Q: What does r2SCAN+D4 give for a (100)-oriented Li₂ZnSiS₄ surface (I4̄) (13.8 Å thick film)?
A: The γ_surf is 0.73 J m-2.

Task: estimate the HSE06 hybrid DFT result for the (010) surface plane of TlF₃ (thallic fluoride) (Pnma) (7.1 Å thick film).
Answer: γ_surf 0.12 J m-2

Q: What does GGA-PBEsol give for the (100) surface of MoNiSi (Pnma) (6.0 Å film) (remark: doubtful: this method may have relaxed the cell to another structure than the given one)?
A: The γ_surf is 3.17 J m-2.

Q: What does HSE06 hybrid DFT give for a (0001)-oriented ZrCu₃ surface (P6₃/mmc) (8.4 Å thick film) (remark: doubtful: it includes the strain energy of another functional's geometry)?
A: The γ_surf is 1.70 J m-2.